Simulation summary

Crystal; Case; Functional; Remark; Ru-C bond length in the transition state (breaking bond) [Å]; net Bader charge of the adsorbate at the transition state [e]; Zero-point energy correction to the forward activation energy [eV]
Ru(CO)2* → Ru(CO)* + CO* on Ru(0001) precovered with 3.9 N atoms/nm²; cell cross-section 1.02 nm^2; rev-vdW-DF2; "the barrier may be too high, as the path starts above the reactants' lowest state; the search may have missed a lower arrangement of the layer"; 3.13; -0.19; -0.05